Simulation summary

(0001)-oriented graphite, one impact of a neutral 5 eV Ar atom, incident at 60° from the normal, on a line that passes 1.74 Å from C at the top and 1.03 Å from C at the top, slab at 0 K by PBEsol molecular dynamics (remark: not checked against measurements; one trajectory, not a mean) -> reflected Ar kinetic energy 3.83 eV, final-to-initial energy ratio of scattered Ar 76.7 %
p(2×2)-reconstructed clean Si(100) with buckled dimers, one impact of a neutral 35 eV Ar atom, incident along the normal, aimed at a point 0.1 Å from the highest Si atom, on a line that passes 0.10 Å from Si at the top and 1.82 Å from Si 1.4 Å below the top, slab at 0 K by r2SCAN molecular dynamics (remark: not checked against measurements; one trajectory, not a mean) -> reflected Ar kinetic energy 1.11 eV, final-to-initial energy ratio of scattered Ar 3.2 %, exit angle of the scattered Ar from the surface normal 24 degrees, angle between the incoming and outgoing velocity vectors of the reflected argon 156 degrees